{"compound": "CH3N(CH)CH2(a) → CH3N(C)CH2(a) + H(a) on the Mo(110) facet", "method": "harmonic transition-state theory on optB88-vdW//rev-vdW-DF2", "remark": "the same calculation in rev-vdW-DF2 missed its lab check on barriers", "log10(kf/s⁻¹) at 200 °C": 8.1, "log10(kf/s⁻¹) at 300 °C": 9.0, "log10(kf/s⁻¹) at 400 °C": 9.6, "300 °C reverse rate constant per site at unit coverages, log10(k/s⁻¹)": 5.4}
{"compound": "reaction Ru(chd)* + O* → Ru(cyclo[CH2CHCHCHCHCH])* + OH* on Ru(10-15)", "system": "chd: 1,3-cyclohexadiene", "method": "harmonic transition-state theory on r2SCAN+rVV10//rev-vdW-DF2", "remark": "the same calculation in rev-vdW-DF2 missed its lab check on barriers; the barrier may be far too high, as the path may not begin at the reactant's lowest pose", "lg(kf/s⁻¹) at 200 °C, site-normalised, unit coverages": -1.2, "lg(kf/s⁻¹) at 300 °C, site-normalised, unit coverages": 1.3, "lg(kf/s⁻¹) at 400 °C, site-normalised, unit coverages": 3.0, "300 °C reverse rate constant per site at unit coverages, log10(k/s⁻¹)": 0.8}